Simulation summary

* ErPtSi (#62): r2SCAN meta-GGA root-mean-square Fermi velocity 5.66 10⁵ m/s